First-principles data

Crystal  Symmetry  Theory  Result
C10H14AgNO6S  P2_1, monoclinic  r2SCAN + SOC  valence spin splitting 0.00 meV; conduction spin splitting 0.00 meV
C13H11N3O2Os  P-1  r2SCAN + SOC  valence spin splitting 0.00 meV; valence spin splitting coefficient α 0.00 eV Å; conduction spin splitting 0.00 meV; conduction spin splitting coefficient α 0.00 eV Å
Tl3Ca2SbO6  C2/m, monoclinic  r2SCAN + SOC  valence spin splitting 0.00 meV; valence spin splitting coefficient α 0.00 eV Å; conduction spin splitting 0.00 meV; conduction spin splitting coefficient α 0.00 eV Å
NaCuF2  R-3m, rhombohedral  r2SCAN + SOC  valence spin splitting 0.00 meV; valence spin splitting coefficient α 0.00 eV Å; conduction spin splitting 0.00 meV; conduction spin splitting coefficient α 0.00 eV Å
La2YIn3Te6  C2/m, monoclinic  r2SCAN + SOC  valence spin splitting 0.00 meV; valence spin splitting coefficient α 0.00 eV Å; conduction spin splitting 0.00 meV; conduction spin splitting coefficient α 0.00 eV Å
BaAg2SnSe2S2  C2, monoclinic  r2SCAN + SOC  valence spin splitting 0.00 meV; valence spin splitting coefficient α 0.06 eV Å; conduction spin splitting 0.00 meV
wurtsalt ZnZrN2  P3m1, trigonal  r2SCAN + SOC  valence spin splitting 0.00 meV; conduction spin splitting 1 meV
Li2CaHgCl6  R3, rhombohedral  r2SCAN + SOC  valence spin splitting 3 meV; conduction spin splitting 0.00 meV
GaBr3  P2_1/c, monoclinic  r2SCAN + SOC  valence spin splitting 0.00 meV; valence spin splitting coefficient α 0.00 eV Å; conduction spin splitting 0.00 meV; conduction spin splitting coefficient α 0.00 eV Å
YH2Br  R-3m, rhombohedral  r2SCAN + SOC  valence spin splitting 0.00 meV; valence spin splitting coefficient α 0.00 eV Å; conduction spin splitting 0.00 meV; conduction spin splitting coefficient α 0.00 eV Å
Sr2GaNbO6  C2/m, monoclinic  r2SCAN + SOC  valence spin splitting 0.00 meV; valence spin splitting coefficient α 0.00 eV Å; conduction split off energy 0.10 eV; conduction spin splitting 0.00 meV; conduction spin splitting coefficient α 0.00 eV Å
VO3H  P2_1/m, monoclinic  r2SCAN + SOC  valence spin splitting 0.00 meV; valence spin splitting coefficient α 0.00 eV Å; conduction spin splitting 0.00 meV; conduction spin splitting coefficient α 0.00 eV Å
CsKAgP  P21/m  r2SCAN + SOC  valence spin splitting 0.00 meV; valence spin splitting coefficient α 0.00 eV Å; conduction spin splitting 0.00 meV; conduction spin splitting coefficient α 0.00 eV Å
NaI·H2O  Pmma  r2SCAN + SOC  valence spin splitting 0.00 meV; valence spin splitting coefficient α 0.00 eV Å; conduction spin splitting 0.00 meV; conduction spin splitting coefficient α 0.00 eV Å
Tl2Te3  C2/c, monoclinic  r2SCAN + SOC  valence spin splitting 0.00 meV; valence spin splitting coefficient α 0.00 eV Å; conduction spin splitting 0.00 meV; conduction spin splitting coefficient α 0.00 eV Å
K3LuAs2  Ibam, orthorhombic  r2SCAN + SOC  valence spin splitting 0.00 meV; valence spin splitting coefficient α 0.00 eV Å; conduction spin splitting 0.00 meV; conduction spin splitting coefficient α 0.00 eV Å
Al2Te3  Cc, monoclinic  r2SCAN + SOC  valence spin splitting 7 meV; valence spin splitting coefficient α 0.17 eV Å; conduction spin splitting 0.00 meV; conduction spin splitting coefficient α 0.23 eV Å
Rb2MgSnF6  Fm-3m  r2SCAN + SOC  valence spin splitting 0.00 meV; valence spin splitting coefficient α 0.00 eV Å; conduction spin splitting 0.00 meV; conduction spin splitting coefficient α 0.00 eV Å
C11H10N4  P-1, triclinic  r2SCAN + SOC  valence spin splitting 0.00 meV; valence spin splitting coefficient α 0.00 eV Å; conduction spin splitting 0.00 meV; conduction spin splitting coefficient α 0.00 eV Å
Ca(SH)Cl  C2/m, monoclinic  r2SCAN + SOC  valence spin splitting 0.00 meV; valence spin splitting coefficient α 0.00 eV Å; conduction spin splitting 0.00 meV; conduction spin splitting coefficient α 0.00 eV Å
CaGa2Se4  Fddd, orthorhombic  r2SCAN + SOC  valence spin splitting 0.00 meV; valence spin splitting coefficient α 0.00 eV Å; conduction spin splitting 0.00 meV; conduction spin splitting coefficient α 0.00 eV Å
C6H7BrO4  P-1  r2SCAN + SOC  valence spin splitting 0.00 meV; valence spin splitting coefficient α 0.00 eV Å; conduction spin splitting 0.00 meV; conduction spin splitting coefficient α 0.00 eV Å
RbKGeSe2S  C2/m, monoclinic  r2SCAN + SOC  valence spin splitting 0.00 meV; valence spin splitting coefficient α 0.00 eV Å; conduction spin splitting 0.00 meV; conduction spin splitting coefficient α 0.00 eV Å
TlPt2S3  P-3m1  r2SCAN + SOC  valence spin splitting 0.00 meV; valence spin splitting coefficient α 0.00 eV Å; conduction spin splitting 0.00 meV; conduction spin splitting coefficient α 0.00 eV Å
Tl2CaF4  I4/mmm  r2SCAN + SOC  valence spin splitting 0.00 meV; valence spin splitting coefficient α 0.00 eV Å; conduction spin splitting 0.00 meV; conduction spin splitting coefficient α 0.00 eV Å
Cs2ThMo3O12  Pnnm  r2SCAN + SOC  valence spin splitting 0.00 meV; valence spin splitting coefficient α 0.00 eV Å; conduction spin splitting 0.00 meV; conduction spin splitting coefficient α 0.00 eV Å
Hf2ON2  I4/mmm, tetragonal  r2SCAN + SOC  valence spin splitting 0.00 meV; valence spin splitting coefficient α 0.00 eV Å; conduction spin splitting 0.00 meV; conduction spin splitting coefficient α 0.00 eV Å
CsNaGa2Cl8  R-3, rhombohedral  r2SCAN + SOC  valence spin splitting 0.00 meV; valence spin splitting coefficient α 0.00 eV Å; conduction spin splitting 0.00 meV; conduction spin splitting coefficient α 0.00 eV Å
C13H14N6O3  P-1, triclinic  r2SCAN + SOC  valence spin splitting 0.00 meV; valence spin splitting coefficient α 0.00 eV Å; conduction spin splitting 0.00 meV; conduction spin splitting coefficient α 0.00 eV Å
LiTl2AlCl6  Fm-3m, cubic  r2SCAN + SOC  valence spin splitting 0.00 meV; valence spin splitting coefficient α 0.00 eV Å; conduction spin splitting 0.00 meV; conduction spin splitting coefficient α 0.00 eV Å
Rb2SiOSe2  C2/m, monoclinic  r2SCAN + SOC  valence spin splitting 0.00 meV; valence spin splitting coefficient α 0.00 eV Å; conduction spin splitting 0.00 meV; conduction spin splitting coefficient α 0.00 eV Å
K2CuBr3  Pnma, orthorhombic  r2SCAN + SOC  valence spin splitting 0.00 meV; valence spin splitting coefficient α 0.00 eV Å; conduction spin splitting 0.00 meV; conduction spin splitting coefficient α 0.00 eV Å